DFT results

Crystal, Space group, System, Method, Remark, Substitution energy [eV]
Cd4OF6, P42/nmc, "H substituting for F (site 1 of 2), 1 in 24", DFT (LDA), doubtful: it includes the strain energy of another functional's geometry, 3.8
LaPdSi, P63/mmc, "As substituting for Si, 1 in 8", DFT-HSE06, -, -1.4
Sr2MnPt3Si4, C222, "Pd_{Pt} (4-fold site), 1 out of 9", optB86b-vdW, doubtful: it includes the strain energy of another functional's geometry, 0.5
Sr2AuBiO6, C2/m, "Lu_{Sr}, 1 out of 10", DFT-PBEsol, -, -1.2